AgInSe₂ (silver indium selenide) in No. 156 by PET-OMat-S (machine-learned potential) -> elastic-constant Debye temperature T_D 160.9 K; vs experimental value: AgInSe2 (chalcopyrite, I-42d): Debye temperature 138 K (single crystal)
CsYSe₂ in No. 164 by PBEsol -> elastic-constant Debye temperature T_D 215.4 K
ordered CsNa₀.₅Li₀.₅ZnO₂ in No. 8 by PBEsol -> elastic-constant Debye temperature T_D 276.1 K
RbKAu4P2 in I-4 by PBEsol -> elastic-constant Debye temperature T_D 94.27 K
SrAg₂PbGe in No. 44 by HSE06 -> elastic-constant Debye temperature T_D 211.9 K
BaSr₂Al₂MoO₉ in No. 164 by PBEsol -> elastic-constant Debye temperature T_D 603.1 K
ScCd2 in P6/mmm by HSE06 -> elastic-constant Debye temperature T_D 278.3 K
WIr₂In in No. 123 by HSE06 -> elastic-constant Debye temperature T_D 347.5 K
Zr₅Ru in No. 65 by PBEsol -> elastic-constant Debye temperature T_D 296.6 K
MgZnGe in No. 216 by PBEsol -> elastic-constant Debye temperature T_D 291.6 K
Na2TaBiO6 in R3 by PBEsol -> elastic-constant Debye temperature T_D 440.6 K
MgRhPdZn in F-43m by PBEsol -> elastic-constant Debye temperature T_D 383.8 K